DFT results

optB88-vdW//rev-vdW-DF2 gives CCHCHCO adsorbed on the Ru (10-11) facet (remark: the same calculation in rev-vdW-DF2 missed its lab check) a formation energy E_f with respect to gaseous CH4, H2O and H2 of 3.25 eV. rev-vdW-DF2 gives BC adsorbed on CsCl-type RuSi(110) with Ru/Si termination (remark: this method missed its lab check; the surface itself rearranges) a formation energy E_f with respect to gaseous BH3, CH4 and H2 of 1.29 eV. r2SCAN+rVV10//rev-vdW-DF2 gives adsorbed N(CH3)2 on Mo(110) with preadsorbed O at 10.7 atoms/nm² (slab area 1.12 × 10⁻¹⁴ cm² per cell) (remark: the same calculation in rev-vdW-DF2 missed its lab check on clean surfaces; the layer has a lower arrangement that the search missed) a formation energy E_f with respect to gaseous CH4, NH3 and H2 of 0.73 eV and a coverage-induced change in adsorption energy from the clean surface (positive if weaker) of 0.07 eV. HSE06 predicts that the O-site F dopant in amorphous InGaZnO (In/Ga/Zn = 2/1/2) (n-type limit (E_F at the CBM), chemical potentials set by ½F2 and ½O2, original first shell of the O site: Zn at 2.01 Å, In at 2.08, 2.19 and 2.24 Å) (remark: a learned potential made the glass; not checked against measurements; one site in one model; the ion has left its site, so it's more like an interstitial near a neutral vacancy) has a formation energy in charge state -1 of 0.50 eV. HISS gives oxygen vacancy near the Si2N2O/Si(001) interface (a-Si2N2O, 2.3 Å from interface 2, 2-Si-bonded site, E_F at Si VBM, chemical potential from the O2 molecule) (remark: one site in one model; not checked against measurements) a defect formation energy in charge state 0 of 5.65 eV. rev-vdW-DF2 gives MoH2(cyclo[CCHCHCHCH])Cp adsorbed on Mo/N-terminated β-Mo2N(001) (remark: this method missed its lab check) a formation energy E_f with respect to solid molybdenum and gaseous CH4 and H2 of 8.12 eV. rev-vdW-DF2 gives a cyclo[CH2CHCHCHCHCH] ring adsorbed on the Si-terminated TiSi2(111) surface (C54 structure) (remark: this method missed its lab check) a formation energy with CH4(g) and H2(g) as reference states of 6.16 eV. rev-vdW-DF2 predicts that Al(CH3)2ClI adsorbed on Al-terminated θ-CuAl2(001) (remark: this method missed its lab check) has an E_f [Al(s)/CH4(g)/HCl(g)/HI(g)/H2(g) references] of -2.77 eV.